First-principles data

## diamond cubic elemental silicon, (Zn_Si + Fe_i) complex, charge 0, spin 2, about Cs symmetry, nucleus: Si with 4 Si at 2.36 to 2.41 Å and 1 Fe at 2.75 Å, 2.75 Å from the atom with the most spin
HSE06 hybrid DFT results
remark: the isotropic part lacks core polarization
²⁹Si Fermi contact term: -7.09 MHz
²⁹Si dipolar hyperfine coupling T (A∥ = a_iso + 2T): -1.05 MHz

## 3C-SiC [F-43m], vacancy of C next to a vacancy of Si, 3C polytype, charge 0, spin 1, about C3v symmetry, nucleus: Si with 4 C at 1.83 to 1.91 Å, 1.83 Å from the atom with the most spin, mean of 6 alike
PBEsol on HSE06 geometries results
remark: the isotropic part lacks core polarization
²⁹Si Fermi contact term: 7.27 MHz
²⁹Si dipolar hyperfine coupling T (A∥ = a_iso + 2T): -0.48 MHz

## low quartz (silicon(IV) oxide), Ga_Si, charge 0, spin 1/2, about C1 symmetry, nucleus: Si with 4 O at 1.60 to 1.62 Å, 4.06 Å from the atom with the most spin
HSE06 hybrid DFT results
remark: HSE06, which gave the structure, may spread the hole too far; the isotropic part lacks core polarization
²⁹Si Fermi contact term: 1.77 MHz
²⁹Si dipolar hyperfine coupling T (A∥ = a_iso + 2T): -0.38 MHz

## β-Si3N4 [P63/m], interstitial N, charge 0, spin 1/2, about Cs symmetry, nucleus: Si with 4 N at 1.70 to 1.71 Å, 2.81 Å from the atom with the most spin
HSE06 hybrid DFT results
remark: the isotropic part lacks core polarization
²⁹Si Fermi contact term: 18.4 MHz
²⁹Si dipolar hyperfine coupling T (A∥ = a_iso + 2T): 0.29 MHz